With HSE, we obtain for cubic Al3Np (Pm-3m) (+1.5% uniaxial strain parallel to [110]) (remark: not the ground state) a volume of 20 Å³/atom.